DFT results

ZnTe (space group F-43m) doped with In to 1.1×10²¹ cm⁻³ (6.25% substitution of Zn), periodic array of neutral dopants, at the undoped r2SCAN+rVV10 lattice, no spin-orbit coupling; DFT-r2SCAN (remark: not checked against measurements; its carriers are neither clearly free nor bound); computed band centre of the majority-spin In s impurity band in the band gap above the VBM: 1.75 eV; computed majority-spin In s in-gap band minimum relative to the VBM: 1.51 eV; computed E_top of the majority-spin In s gap level − E_VBM: 1.84 eV; filling of the majority-spin In s level in the gap: 95 %; fraction on the indium atom of the majority-spin In s level in the gap: 35 %